First-principles data

Calculations on Sc substituting for Y (next to 4 Mg and 8 Y) in MgY2 [R32] (1 in 16) with rev-vdW-DF2 (remark: doubtful: it includes the strain energy of another functional's geometry) yield a substitution energy of 0.03 eV.